r²SCAN with HSE06 band edges run on Li4TaNb3O12 [R3], Ta vacancy finished: unpaired electron number in the q = +1 state = 0.00, unpaired electron number in the q = 0 state = 1, unpaired electron number in the q = -5 state = 0.00
r²SCAN with HSE06 band edges run on Ag2GeO3 [P212121], Ge vacancy finished: unpaired electron number in the q = +1 state = 1, unpaired electron number in the q = 0 state = 0.00, unpaired electron number in the q = -1 state = 1
r²SCAN with HSE06 band edges run on CuAuGa2O4 [P-6m2], Cr on Cu's site finished: unpaired electron number in the q = +1 state = 4, unpaired electron number in the q = 0 state = 5
r²SCAN with HSE06 band edges run on fergusonite yttrium orthoniobate, Nb vacancy finished: unpaired electron number in the q = +3 state = 0.00, unpaired electron number in the q = +2 state = 1, unpaired electron number in the q = 0 state = 1, unpaired electron number in the q = -1 state = 0.00, unpaired electron number in the q = -2 state = 1, unpaired electron number in the q = -3 state = 0.00
r²SCAN+rVV10 with HSE06 band edges run on Rb2SrThS4 [P2/m], Rb vacancy, site 1a at 0 0 0 (remark: further charges may be stable) finished: unpaired electron number in the q = 0 state = 1, unpaired electron number in the q = -1 state = 0.00
r²SCAN with HSE06 band edges run on Zn4B6O13 [I-43m], N on the O site, site 2a at 0 0 0 (remark: further charges may be stable) finished: unpaired electron number in the q = 0 state = 1, unpaired electron number in the q = -1 state = 0.00
r²SCAN with HSE06 band edges run on MgZn7Se8 [F-43m], Ta on the Mg site (remark: further charges may be stable) finished: unpaired electron number in the q = +3 state = 0.00, unpaired electron number in the q = +2 state = 1, unpaired electron number in the q = +1 state = 2
r²SCAN+rVV10 with HSE06 band edges run on Cs2CdSn3Se8 [P212121], In on the Cd site (remark: further charges may be stable) finished: unpaired electron number in the q = +1 state = 0.00, unpaired electron number in the q = 0 state = 1
r²SCAN with HSE06 band edges run on Au3ScO6 [P-1], N on O's site, site 2i at 0.32 0.65 0.67 finished: unpaired electron number in the q = +1 state = 0.00, unpaired electron number in the q = 0 state = 1, unpaired electron number in the q = -1 state = 0.00
r²SCAN+rVV10 with HSE06 band edges run on Ag2Al2TeSe3 [C2], Fe on the Al site finished: unpaired electron number in the q = 0 state = 5, unpaired electron number in the q = -1 state = 4
r²SCAN+rVV10 with HSE06 band edges run on CsLiHgS2 [Cmme], N on the S site finished: unpaired electron number in the q = +2 state = 1, unpaired electron number in the q = +1 state = 0.00, unpaired electron number in the q = 0 state = 1, unpaired electron number in the q = -1 state = 0.00
r²SCAN with HSE06 band edges run on rutile MgF2 [P42/mnm], S on F's site (remark: further charges may be stable) finished: unpaired electron number in the q = +3 state = 0.00, unpaired electron number in the q = +1 state = 0.00, unpaired electron number in the q = 0 state = 1, unpaired electron number in the q = -1 state = 0.00
r²SCAN with HSE06 band edges run on cubic antiperovskite Ca3GeO, Ge interstitial (remark: further charges may be stable) finished: unpaired electron number in the q = -1 state = 1, unpaired electron number in the q = -2 state = 0.00
r²SCAN with HSE06 band edges run on clinopyroxene CaZnGe2O6 [C2/c], Li on the Zn site (remark: further charges may be stable) finished: unpaired electron number in the q = 0 state = 1, unpaired electron number in the q = -1 state = 0.00
r²SCAN with HSE06 band edges run on Ba2Zr7O16 [R-3], Zr vacancy, site 18f at 0.0 0.37 0.88 finished: unpaired electron number in the q = +4 state = 0.00, unpaired electron number in the q = +3 state = 1, unpaired electron number in the q = +2 state = 0.00, unpaired electron number in the q = 0 state = 2, unpaired electron number in the q = -1 state = 1, unpaired electron number in the q = -2 state = 0.00
r²SCAN+rVV10 with HSE06 band edges run on Mg2HgSe3 [Cc], interstitial Mg (remark: further charges may be stable) finished: unpaired electron number in the q = +2 state = 0.00, unpaired electron number in the q = +1 state = 1